Calculated properties

crystal  space group  system  method  E − E(Amm2 order, 38% unlike pairs) [meV atom⁻¹]
Al8P5As3  Amm2  Amm2 configuration, 54% heteroatomic pairs  SOGGA11  0.317